First-principles data

Task: estimate the DFT (LDA) result for intermetallic ScRhPtSn(100) surface (I-4m2) (8.4 Å slab) (remark: doubtful: it includes the strain energy of another functional's geometry).
Answer: surface energy 1.72 J/m2

Task: estimate the DFT-PBEsol result for the (100) surface of zinc telluride ZnTe (P42/mnm) (7.4 Å slab).
Answer: surface energy 0.11 J/m2
In experiments on ZnTe (F-43m), the surface energy is 0.56 J/m² ((110) face, fracture energy, fracture experiments).

Q: What does BLYP give for the (010) surface of paolovite (SnPd2) (4.3 Å slab) (remark: doubtful: it includes the strain energy of another functional's geometry)?
A: The surface energy is 0.57 J/m2.

Q: What does DFT-r2SCAN give for the (100) surface of Pd4Ge (Cmmm) (6.0 Å film)?
A: The surface energy is 1.41 J/m2.